{"compound": "a single Mo adatom on Au(111) under 3% of biaxial tension", "method": "r²SCAN+rVV10", "remark": "the adatom is metastable, as it's lower once it enters or rearranges the surface; functionals disagree on its spin", "distance to the nearest Au atom (at its lowest site) [Å]": 2.67, "height above the clean surface's outermost atom (at its lowest site) [Å]": 1.80, "Bader charge (at its lowest site) [e]": 0.74, "magnitude of its Hirshfeld spin moment (at its lowest site) [μB]": 3.93}